IrHgF6 [R-3, #148] | r2SCAN meta-GGA | average spin moment per Ir atom including induced moments 1 Bohr magnetons
PuBi2PmO8 [C2/m, #12] | r2SCAN shifted to the HSE06 gap | long-wavelength limit of the optical refractive index n∞ 2.27 | high-frequency dielectric constant 5.15 | real refractive index (589 nm) 2.50 | double refraction at long wavelengths 0.183 | refractive-index anisotropy at 589 nm 0.312 | direct absorption onset at α = 1 μm⁻¹ 2.28 eV
BaN3Br [P21/m, #11] | r2SCAN meta-GGA | electron DOS effective mass 1.1 m_e | effective density of states in the conduction band at 300 K 2.7e+19 cm⁻³ | CB1–CB2 separation 0.36 eV | mh* 4.3 m_e | valence band DOS mass 7.1 m_e | valence band effective density of states Nv at 300 K 4.7e+20 cm⁻³
Ti2YKO6 [C2/c, #15] | HSE06 hybrid DFT | theoretical smallest valence-to-conduction band separation at the same k-point 5.86 eV | theoretical band gap in the presence of spin-orbit coupling 5.72 eV
Zr2HfSc3N6 [C2/m, #12] | r2SCAN meta-GGA | real part ε1 of the complex permittivity for 633 nm light -4.8 | imaginary dielectric function ε2(633 nm) 1.0
AgTa3O8 [P21/c] | r2SCAN meta-GGA | electron DOS effective mass 8.9 m_e | effective density of states in the conduction band at 300 K 6.7e+20 cm⁻³ | CB1–CB2 separation 0.00 eV | mh* 5.7 m_e | valence band DOS mass 7.0 m_e | valence band effective density of states Nv at 300 K 4.7e+20 cm⁻³
Pd2Ag [C2/m] | r2SCAN meta-GGA (remark: metallic, and in good metals electrons carry most of the heat) | B/G 3.39 | longitudinal speed of sound 4.32 km s⁻¹ | transverse wave speed cT 1.99 km s⁻¹ | average acoustic velocity 2.24 km s⁻¹ | ΘD 266 K | amorphous limit of the lattice thermal conductivity 0.74 W/(m·K)
Na2Li2NpO4 [C2/m] | r2SCAN meta-GGA | separation of the two highest valence bands in the VBM spin channel 0.00 eV
MnZnS2 [P3m1, #156] | r2SCAN shifted to the HSE06 gap | n(E ⊥ c) at 589 nm 2.43 | refractive index for 589 nm light polarised parallel to the c-axis 2.41
BeZnSe2 [P3m1, #156] | r2SCAN meta-GGA | C11 121 GPa | C12 46.8 GPa | C13 35.4 GPa | C33 160 GPa | C44 32.9 GPa | C14 2.4 GPa
Sc2YSe4 [Cmcm, #63] | r2SCAN meta-GGA | real part ε1 of the complex permittivity for 633 nm light 5.9 | imaginary dielectric function ε2(633 nm) 0.95
CuLaAsP [Imm2, #44] | r2SCAN meta-GGA | volume-specific absorption cross-section σ_abs/V of a small sphere in H₂O (400–700 nm) 9.9 μm²/μm³ | volume-specific absorption cross-section σ_abs/V of a small sphere in H₂O (700–1350 nm) 4.8 μm²/μm³
MgZrNi [Cmcm] | r2SCAN meta-GGA | magnesium electric field gradient (Vzz) -1.35 ×10²¹ V/m² | EFG asymmetry parameter η at the Mg site 0.23 | Mg quadrupolar coupling magnitude 6.48 MHz | highest-frequency Mg NQR line 1.92 MHz | zirconium electric field gradient (Vzz) 3.34 ×10²¹ V/m² | EFG asymmetry parameter η at the Zr site 0.56
platinum(II) bromide [R-3m, #166] | r2SCAN+rVV10 | electron DOS effective mass 1.5 m_e | effective density of states in the conduction band at 300 K 4.7e+19 cm⁻³ | CB1–CB2 separation 0.01 eV | mh* 13 m_e | valence band DOS mass 8.8 m_e | valence band effective density of states Nv at 300 K 6.5e+20 cm⁻³
Cs(UO2)2(C2O4)2(OH)·H2O [P21/m, #11] | r2SCAN+U shifted to the HSE06 gap | refractive index n along [010] at λ = 589 nm 1.63 | index of refraction at 589 nm along a principal axis tilted 43° from a 1.66 | refractive index (589 nm, 35° from c) 1.76
In2NiLa5 [Pbam, #55] | r2SCAN meta-GGA | magnetization M 0.00 Bohr magnetons per atom